First-principles data

substrate-free ZrO2 film 6 cation layers thick, cut parallel to the (110) plane of the tetragonal P42/nmc crystal, indexed on a 3.6 × 3.6 × 5.2 Å cell, with 2 HF taken up on each face per 26 Å² cell / r²SCAN+rVV10 (remark: not checked against measurements; the bare film is only metastable; it may have no barrier to the lower form; sensitive to the arrangement of H; only metastable) / Δ(E_vac − E_VBM) relative to the bare film (bulk VBM, mean of the two faces): -0.51 eV
reactant complex (RC) of the protolysis WBr5(g) + CH3OH(g) → W(CH3O)Br4(g) + HBr(g), doublet / r²SCAN-D4//ωB97X-D3(BJ) (remark: not checked against measurements; strong spin-orbit coupling is left out) / enthalpy minus the summed enthalpies of the isolated reactants, all at 298 K: -70.2 kJ mol⁻¹
(001)-oriented polar orthorhombic Hf0.5Zr0.5O2 (space group Pca2_1) between short-circuited (111)-oriented platinum electrodes, 8 cation planes thick, ordered alloy, fcc Pt strained to fit the film, abrupt single-domain model, polarization counted from cubic fluorite / LDA on r²SCAN+rVV10 geometries (remark: the same calculation in r2SCAN+rVV10 missed its lab check; the electrode is strained by up to 5.7%; an electrode reconstructed; includes any change in the interface's bonding) / n-type SBH difference between polarization states (away from minus toward the electrode): -0.39 eV
intermediate in the gas-phase ligand metathesis Nb(CH3)Cl4 + Al(CH3)3 → Nb(CH3)2Cl3 + Al(CH3)2Cl, singlet, with both the old and the new bonds / ωB97X-D3(BJ) / entropy change from the isolated reactants at 298 K and 1 bar: -195.6 J/(mol K) / niobium–hydrogen interatomic distance for the additional bond joining the reactants: 2.24 Å / Nb–H Mayer BO (additional inter-reactant bond): 0.14 / net Hirshfeld charge on the first reactant moiety: 0.04 e
zirconium boride (ZrB2) in P6/mmm, AlB2-type structure / r2SCAN / Zr Bader charge in its ZrB_12 coordination unit: 1.61 e
reaction Ru(EtCp)(dmpd)* → Ru(dmpd)* + (EtCp)* on Ru(10-11), dmpd: 2,4-dimethylpentadienyl / optB88-vdW//rev-vdW-DF2 (remark: this method puts whole depositions too far uphill) / reaction energy at infinite separation of the adsorbed species: -3.28 eV
[Mn(H3SiO4)2(H2O)4] species in an aqueous medium, octahedral, sextet, ligand bound by 2 O, protonated at O ×6; ligand, in any protonation state: silicate / B3LYP-D4/C-PCM with no outer waters / minimum Mn–O_ligand bond length: 2.075 Å / longest Mn–O ligand donor-atom distance: 2.122 Å / length of the shortest Mn–OH₂ bond: 2.265 Å / longest Mn–O(H2O) bond: 2.382 Å
ordered AlSb0.75As0.25 in P-43m, Si interstitial, an ordered alloy / HSE06 (remark: a lower state may be missing; a charge may not be stable; a further charge may be stable; this method missed its lab check) / lowest thermodynamically stable charge state: -2 e
gas-phase addition Ir(Me-amd)(CO)2 + SiH2Cl2 = Ir(Me-amd)(SiH2Cl)Cl(CO)2, Me-amd: N,N'-dimethylacetamidinate / transition-state theory with Eckart tunneling on ωB97M-V//ωB97X-D3(BJ) (remark: this method missed its lab check on rates; may be far slower at low pressure) / log₁₀ reaction probability per collision (100 °C, high-pressure limit): -16.2 / log₁₀ reaction probability per collision (200 °C, high-pressure limit): -14.2 / log₁₀ reaction probability per collision (300 °C, high-pressure limit): -12.8 / log₁₀ reaction probability per collision (400 °C, high-pressure limit): -11.8
B4 zinc monoxide, Zn-site Ag complexed with Zn-site Mg, charge +1, spin 1, about C1 symmetry, nucleus: O with 3 Zn at 1.96 to 2.01 Å and 1 Ag at 2.08 Å, 2.08 Å from the atom with the most spin / HSE06 / ¹⁷O principal hyperfine coupling constant (smallest in magnitude): -1.66 MHz / principal component of A(¹⁷O) with the second-largest magnitude: 4.96 MHz / largest-magnitude principal value of the ¹⁷O hyperfine tensor: -42.1 MHz / A_iso^core(¹⁷O): 15.3 MHz
rutile magnesium difluoride in P4_2/mnm, Mg-site Er, with the pure elements as reservoirs / r²SCAN with HSE06 band edges (remark: the guest's 4f shell is frozen; not checked against measurements) / defect formation energy with EF halfway between the VBM and CBM: -1.66 eV / favoured charge state with the Fermi energy at the middle of the band gap: 1 e
aqueous equilibrium [Zn(C2H4NO2)2(H2O)2] + C2H4NO2⁻ ⇌ [Zn(C2H4NO2)3]⁻ + 2 H2O, ligand, in any protonation state: glycinate / ωB97M-V/SMD//B3LYP-D4 with 12 explicit outer waters (remark: this method missed its lab check; the method's mean absolute error on like measurements is 2.5 log units) / log stability constant (log₁₀ K) at 25 °C: 4.4 / standard reaction free energy ΔG° at 25 °C: -25.3 kJ mol⁻¹
TS2 of aqueous HF/H3PO4 etching of the Si-N bond in Si(NH2)2(OH)-NH2, a silicon nitride cluster, 3 further explicit waters, etchant at 1 mol/L, its parts already together, associative path; at this point: 2 H transfers / B3LYP-D4/C-PCM / d(Si–N) for the bond to the leaving group: 1.979 Å / imaginary frequency magnitude: 514 1/cm
added fluorine atom in amorphous Ti37Al27C36, in one cell, at the most stable site, with nearby atoms Al 1.90, Ti 2.14, Ti 2.38 Å away / r2SCAN (remark: a most stable site has a host atom moved to another place, and a lower one may have been missed; a learned potential made the glass) / vibrational frequency ν_min of F (lowest of 3 modes, fixed host): 174 1/cm / median of the three fluorine vibration frequencies in the frozen-host approximation: 268 1/cm / highest of the three local vibrational mode (LVM) frequencies of F in the frozen host: 340 1/cm
AgLaP2S6 monolayer isostructural with monolayer CuInP2S6, relaxed from a polar start, dipole pointing down / HSE06 on r²SCAN+rVV10 geometries (remark: not checked against measurements; another form is lower than the polar one) / calculated band gap Eg: 3.38 eV
CF2CCHCCF adsorbed on Al/Cu-terminated θ-CuAl2(101) / RPBE//rev-vdW-DF2 (remark: the same calculation in rev-vdW-DF2 missed its lab check) / ΔE_ads (negative for stable adsorption): -2.51 eV / formation energy w.r.t. HF(g) + CH4(g) + H2(g): 10.73 eV
Ge(111) with a monolayer of H (one on each outermost Ge atom), etch step (*Ge)SiF3 → *GeF + SiF2(g) (SiF2 leaving), 1.25 nm² cell / transition-state theory on r²SCAN+rVV10 (remark: this method missed its lab check on barriers; the products lie above the transition state; the saddle may be that of another motion) / barrier-crossing rate constant at 25 °C, expressed as log10(k/s⁻¹): -33.9 / barrier-crossing rate constant at 250 °C, expressed as log10(k/s⁻¹): -13.2 / barrier-crossing rate constant at 600 °C, expressed as log10(k/s⁻¹): -2.1
a-InGaZnO (In:Ga:Zn = 5:1:3), In atom (with a share of the trapped electrons; neighbours O at 2.07, 2.17, 2.21 and 2.23 Å; nearest metal Zn at 3.04 Å; 1.83 Å from the defect) at an O vacancy with one H 3.8 Å away (charge -1; as H on metal; the missing O was bonded to 1 Ga and 2 Zn; the metals nearest to the vacant site are In at 1.6 Å, In at 1.8 Å, Zn at 1.9 Å, Zn at 3.5 Å and In at 3.6 Å) / r2SCAN (remark: such values missed their lab check, which had only other elements; a learned potential made the glass; it may ionize in a larger cell; metals trap two of the electrons, and in HSE06 such forms are almost never as stable as charge +1) / ¹¹⁵In NMR quadrupolar coupling parameter C_Q: -299 MHz / electric-field-gradient (EFG) asymmetry η: 0.38
(100) ScF3 at the fivefold site, reaction Sc(SCH3)* + F* + CH3SH(g) → Sc(SCH3)2* + HF(g) at a top Sc atom (originally bonded to 5 F), 1.62 nm² cell / RPBE//r²SCAN+rVV10 (remark: not checked against measurements; a state may be metastable; includes a rearrangement of the surface) / ΔE_rxn for the ligand-uptake step: 1.63 eV
the reaction HCOOH* → HCO* + OH* on Mo(110) precovered with 1.7 C6H6 per nm², 1.75 nm² cell / RPBE//rev-vdW-DF2 (remark: any barrier to entering the layer is left out) / transition-state energy relative to the gas-phase reactant: -0.36 eV
gas-phase silylation reaction Zr(N(CH3)2)4 + SiH4 → Zr(N(CH3)2)3(SiH3) + HN(CH3)2 / PW6B95-D3(BJ)//ωB97X-D3(BJ) (remark: not checked against measurements) / activation enthalpy at 298 K relative to the separated reactants on the singlet surface: 99.3 kJ mol⁻¹
boron nitride (BN), primary knock-on nitrogen atom, hexagonal BN structure, bonded to 3 B, 192-atom cell at 0 K, at r2SCAN+rVV10's lattice, kicked along [1 -0.55 -0.45 -0.43], 45° from pointing at a bonded neighbour, on a line that passes 0.6 Å from the N atom 5.0 Å ahead, one trajectory after a recoil of 24.8 eV / RPBE on r²SCAN geometries (remark: not checked against measurements) / max. PE over trajectory frames (perfect lattice taken as zero): 17.08 eV
wurtzite aluminium nitride, Al-site Cr, neutral, 3 unpaired electrons, 1e20 defects/cm³, averaged over directions / HSE06 (partly with r²SCAN force constants) + T-matrix and Boltzmann transport (remark: the same calculation in r2SCAN missed its lab check; leaves out scattering by the defect's spin or reorientation; from a small supercell, whose images affect the defect strongly; the force constants are rough) / κL at 200 K: 196 W/m-K / κL at 400 K: 111 W/m-K / κL at 600 K: 79.4 W/m-K
the aqueous conversion of [Sr(H3SiO4)(OH)(H2O)6] (distorted dodecahedral, singlet, ligand bound by 1 OH, protonated at O ×2 and coordinated O) to [Sr(H2SiO4)(H2O)6] (dodecahedral, singlet, ligand bound by 2 O, protonated at O ×2), balanced by liquid water; ligand, in any protonation state: silicate / r²SCAN-D4/SMD//B3LYP-D4 with no outer waters (remark: not checked against measurements) / standard free energy change ΔG° at 25 °C: 8.0 kJ mol⁻¹